- FeB-type MnB [Pnma]: r2SCAN net spin moment 1.04 μB/atom; vs expt.: saturation moment per atom 0.96 μB
- MgGe2B2O8 [No. 2]: r2SCAN+rVV10 net spin moment 0.00 μB/atom
- CaSb4O8 [No. 2]: r2SCAN net spin moment 0.00 μB/atom
- Zr18H [R-3m]: r2SCAN net spin moment 0.00 μB/atom
- Cu2ZnSiSe4 [Pmn21]: PBEsol net spin moment 0.00 μB/atom
- ZrMoC2 [No. 166]: r2SCAN net spin moment 0.00 μB/atom
- Sr3GeO5 [No. 108]: r2SCAN net spin moment 0.00 μB/atom
- TiMo2Si6 [No. 21]: r2SCAN net spin moment 0.00 μB/atom
- NaPb2Se3 [Immm]: r2SCAN+rVV10 net spin moment 0.00 μB/atom
- Rb2MgCl4 [I4/mmm]: r2SCAN+rVV10 net spin moment 0.00 μB/atom
- Ba4PtSn11O16 [No. 6]: r2SCAN net spin moment 0.00 μB/atom
- ZnBeSi2N4 [No. 7]: optB86b-vdW net spin moment 0.00 μB/atom
- La8TiIr24Al15 [No. 35]: r2SCAN net spin moment 0.00 μB/atom
- ScAsTe [Pnma]: optB86b-vdW net spin moment 0.00 μB/atom
- ordered Hg0.125Zn0.875GeTeO6 [No. 149]: PBE0 net spin moment 0.00 μB/atom
- Sr7Al12WO24Se2 [No. 8]: r2SCAN (remark: the magnetic order is undecided) net spin moment 0.09 μB/atom
- TlThN [No. 129]: r2SCAN net spin moment 0.00 μB/atom
- OsSi15C16 [Cm]: r2SCAN net spin moment 0.00 μB/atom
- UNi4Zn [No. 216]: r2SCAN net spin moment 0.00 μB/atom
- CaLaGa [No. 194]: r2SCAN net spin moment 0.00 μB/atom
- Zn2SiSe4 [No. 121]: r2SCAN net spin moment 0.00 μB/atom
- A15 W3Si [No. 223]: r2SCAN net spin moment 0.00 μB/atom
- BaPdAuBi2 [No. 11]: r2SCAN+rVV10 net spin moment 0.00 μB/atom
- CsUF6 [R-3]: r2SCAN+rVV10 (remark: the magnetic order is undecided) net spin moment 0.12 μB/atom
- Fe6AlGe [No. 123]: r2SCAN net spin moment 1.84 μB/atom
- Ti3SnO8 [No. 71]: r2SCAN net spin moment 0.00 μB/atom
- CaPd [No. 221]: BEEF-vdW net spin moment 0.00 μB/atom
- FeAlO4 [No. 14]: r2SCAN net spin moment 0.00 μB/atom
- orthorhombic copper cadmium germanium selenide: r2SCAN+rVV10 net spin moment 0.00 μB/atom
- RbLuZnSe3 [No. 63]: r2SCAN net spin moment 0.00 μB/atom
- MgBeTe2 [I-42d]: r2SCAN net spin moment 0.00 μB/atom
- SrLaMnNbO6 [No. 7]: HSE06 net spin moment 0.00 μB/atom